| Compound | Space group | Case | Theory | Remark | Result |
|---|---|---|---|---|---|
| Pt2Co2GeSi3 | Pm | - | WC | - | electronic density of states near the Fermi level (within about 0.2 eV) 0.255 states/eV per atom |
| Hf5Sc | P-62m | - | DFT (r2SCAN) | - | electronic density of states near the Fermi level (within about 0.2 eV) 0.627 states/eV per atom |
| Al2Ni | Immm | applied [010]–[001] shear of +2.4% | WC | - | electronic density of states near the Fermi level (within about 0.2 eV) 0.268 states/eV per atom; Fermi-surface average of vF 7.677 10⁵ m/s |
| CHfN2Ti2 | P-3m1 | - | DFT (PBE) | - | electronic density of states near the Fermi level (within about 0.2 eV) 0.331 states/eV per atom |
| MoNb3W2 | P3m1 | -1.6% [11-20] uniaxial strain | LAK | - | electronic density of states near the Fermi level (within about 0.2 eV) 0.680 states/eV per atom |
| HgCuAs | P4/nmm | at 6 GPa | vdW-DF-C09 | - | electronic density of states near the Fermi level (within about 0.2 eV) 0.331 states/eV per atom |
| Ni2PtSi4Ti | Pm | - | DFT (PBE) | doubtful: the average over energy may be far from the value at the Fermi level itself, and can even change the other way | electronic density of states near the Fermi level (within about 0.2 eV) 0.579 states/eV per atom |
| Pd3PtGe2Si2 | Pm | -0.5% uniaxial strain along [100] | DFT (r2SCAN) | - | electronic density of states near the Fermi level (within about 0.2 eV) 0.241 states/eV per atom |
| HfN3RuTi | P3m1 | - | DFT (r2SCAN) | - | electronic density of states near the Fermi level (within about 0.2 eV) 0.381 states/eV per atom |
| LuGa3Te4 | I422 | - | DFT (r2SCAN) | - | electronic density of states near the Fermi level (within about 0.2 eV) 0.325 states/eV per atom |
| CrRe2 | P-3m1 | (10-10) plane strained biaxially by -2.4% | DFT (r2SCAN) | - | electronic density of states near the Fermi level (within about 0.2 eV) 1.030 states/eV per atom |
| GeIr3NiSi3 | Pm | - | DFT (PBEsol) | - | electronic density of states near the Fermi level (within about 0.2 eV) 0.261 states/eV per atom |
| GeSi4Sn3 | Cm | +1% [100] uniaxial strain | DFT (r2SCAN) | - | electronic density of states near the Fermi level (within about 0.2 eV) 0.015 states/eV per atom; E(ε) − E(0) 0.862 meV atom⁻¹; σ_uniaxial (tensile > 0) 1.127 GPa |
| A15 GeNb3 | - | - | DFT (r2SCAN) | doubtful: the average over energy may be far from the value at the Fermi level itself, and can even change the other way | electronic density of states near the Fermi level (within about 0.2 eV) 1.347 states/eV per atom |
| BCo | Pnma | - | TPSS | doubtful | electronic density of states near the Fermi level (within about 0.2 eV) 0.198 states/eV per atom |
| HfO4V | I-4m2 | I-4m2 starting geometry | DFT (PBE) | - | electronic density of states near the Fermi level (within about 0.2 eV) 0.551 states/eV per atom; spin polarization P close to the Fermi level 99.29 %; largest on-site spin moment 0.838 μ_B |
| SiSn | Pmma | - | DFT (PBEsol) | - | electronic density of states near the Fermi level (within about 0.2 eV) 0.144 states/eV per atom |
| BrNbSb | P-6m2 | (0001) plane strained biaxially by +1% | MS2 | - | electronic density of states near the Fermi level (within about 0.2 eV) 0.676 states/eV per atom |
| ReIrCu2N6 | R-3 | at 8 GPa | DFT (PBEsol) | - | electronic density of states near the Fermi level (within about 0.2 eV) 0.572 states/eV per atom |
| Mn2MoTi | Fm-3m | - | WC | - | electronic density of states near the Fermi level (within about 0.2 eV) 0.363 states/eV per atom; Fermi-surface average of vF 3.424 10⁵ m/s |
| GePb2Sn | R3m | - | DFT (PBE) | - | electronic density of states near the Fermi level (within about 0.2 eV) 0.269 states/eV per atom; Fermi-surface average of vF 5.999 10⁵ m/s; polycrystalline shear modulus in the Voigt-Reuss-Hill approximation 11.28 GPa; modulus of elasticity (Hill average) 30.39 GPa; C11 47.19 GPa; C12 24.71 GPa |
| hexagonal close-packed Ru | - | - | DFT (LDA) | - | electronic density of states near the Fermi level (within about 0.2 eV) 0.750 states/eV per atom; Fermi-surface average of vF 7.150 10⁵ m/s |
| BaCuGaP2 | I-4m2 | applied [100]–[001] shear of +1.12% | DFT (PBE) | doubtful | electronic density of states near the Fermi level (within about 0.2 eV) 0.097 states/eV per atom |
| HfSi4TaTi2 | Pmmm | 12 GPa | LAK | - | electronic density of states near the Fermi level (within about 0.2 eV) 0.485 states/eV per atom |
| FeMnNi3Pd3 | Pmmm | 4.5 GPa | BLYP | - | electronic density of states near the Fermi level (within about 0.2 eV) 0.677 states/eV per atom; spin polarization P close to the Fermi level -40.15 %; largest on-site spin moment 3.599 μ_B |
| diamond-cubic Ge | Fd-3m | - | PBEsol+SOC | doubtful | electronic density of states near the Fermi level (within about 0.2 eV) 0.020 states/eV per atom |
| CN3Ti4 | R-3m | - | DFT (PBEsol) | - | electronic density of states near the Fermi level (within about 0.2 eV) 0.360 states/eV per atom |
| MoGeSi | I4mm | +3% biaxial strain in the (001) plane | DFT (PBEsol) | doubtful | electronic density of states near the Fermi level (within about 0.2 eV) 0.115 states/eV per atom |
| CuMgO2 | Cm | - | DFT (PBE) | - | electronic density of states near the Fermi level (within about 0.2 eV) 0.677 states/eV per atom; spin polarization P close to the Fermi level -77.56 %; largest on-site spin moment 0.604 μ_B |
| CGeSiSn | Pmn21 | +3% [100] uniaxial strain | rSCAN | - | electronic density of states near the Fermi level (within about 0.2 eV) 0.250 states/eV per atom |
| MoSSe3Ta | P3m1 | (0001) plane strained biaxially by +1% | PBE+D3(BJ) | - | electronic density of states near the Fermi level (within about 0.2 eV) 0.444 states/eV per atom; E(ε) − E(0) 2.594 meV atom⁻¹; mean in-plane stress (negative in compression) 2.193 GPa |
| InAlO3 | Pm-3m | on the lattice of YAlO3 | WC | - | electronic density of states near the Fermi level (within about 0.2 eV) 0.235 states/eV per atom |